Calculated properties

We ran GGA-PBEsol on orthorhombic MgCdH4F8 (No. 22) (remark: doubtful) and found that its direction-averaged hole mass mh (harmonic mean) is 1.952 m0.

We ran rVV10 on monoclinic CBr3F3Ge (No. 12) (at a pressure of 1 GPa) and found that its direction-averaged hole mass mh (harmonic mean) is 1.695 m0.